Computed values

cubic Laves phase V2Hf; r2SCAN0; T_D: 372 K; vs expt.: Debye temperature = 187 K (Laves phase, calorimetric)